Benchmark for Pb(SCN)2 (C2/c)

### Density
| source | value | notes |
|---|---|---|
| r2SCAN | 4.04 g/cm³ | calculated |
| r²SCAN+rVV10 | 4.18 g/cm³ | calculated |
| lab | 3.82 g/cm³ | monoclinic |